With r²SCAN, we obtain for Sn2Hf2PI [P4mm] (remark: doubtful) a density of states within about 0.2 eV of the Fermi level of 0.220 states/eV per atom.

With DFT-LDA, we obtain for V2S5 [I4/mmm] (at 1.5 GPa) a density of states within about 0.2 eV of the Fermi level of 0.661 states/eV per atom.